According to vdW-DF-C09, TiHfSe2Te2 [#6] (ε_biax = +0.5% in the (100) plane) has a DOS near E_F (about ±0.2 eV) of 0.316 states/eV per atom, an E_strain of 0.335 meV atom⁻¹ and an average in-plane normal stress (+ tensile, − compressive) of 0.496 GPa. At the DFT-LDA level, AuCo3Ca2 [#166] (ε_biax = -2% in the (10-10) plane) shows a magnetization M of 0.60 Bohr magnetons per atom. At the HSE06 hybrid DFT level, CdMgGe2As4 [#82] (at 3 GPa) shows a min. optical phonon freq. at Γ (imag. as negative) of 54.03 cm⁻¹. At the MS1 level, Hg4BeS5 [#82] shows a volume per atom of 23.2 Å^3/atom. According to DFT-LDA, Ga2C [#194] (lattice fixed to that of Al2C) has a calculated E_g of 0.00 eV. At the DFT (PBEsol) level, Al3Rh [#129] shows an incompressibility of 117 GPa. According to HSE06 hybrid DFT, KNaBa2Br6 [R3] has a calculated E_g of 5.69 eV. At the DFT (PBEsol) level, MgHgTe2 [P-4m2] (+0.5% biaxial strain in the (001) plane) shows a volume per atom of 34.0 Å^3/atom. According to r2SCAN meta-GGA, GeSi2 [I41/amd] (at 0.5 GPa) has a calculated minimum direct band gap of 0.649 eV. According to r²SCAN+D3(BJ)+SOC, InAlN2 [Pmn21] has a volume per atom of 12.6 Å^3/atom. At the r²SCAN+rVV10 level, PbAg2O2 [#15] ((010) plane strained biaxially by +2.4%, remaining dimensions unchanged) shows an E_strain of 9.492 meV atom⁻¹ and an average in-plane normal stress (+ tensile, − compressive) of 3.498 GPa. According to r2SCAN meta-GGA, SnMnCa [#129] has a formation energy per atom of -0.55 eV per atom. According to vdW-DF3-opt1, Ge2AsPSe2 [P-1] (remark: doubtful: the gap is so narrow that the bands may be crossed or inverted) has a calculated E_g of 0.11 eV. According to r2SCAN meta-GGA, Co4La2Si3Ge [#38] has a formation energy per atom of -0.62 eV per atom. At the HSE06 hybrid DFT level, Ta2V2WCr [P4mm] shows a formation energy per atom of 0.13 eV per atom. According to r2SCAN meta-GGA, Al2Ga3P2Sb3 [#160] (lattice fixed to that of Ga3Al2As2Sb3) (remark: without LO-TO splitting) has a top zone-centre optical mode of 409 cm⁻¹.